## SrMg2InGe in I4mm
PBEsol results
heat of formation: -0.41 eV/atom

## SnAuSb in #198
LDA results
electronic density of states near the Fermi level (within about 0.4 eV): 0.402 states/eV per atom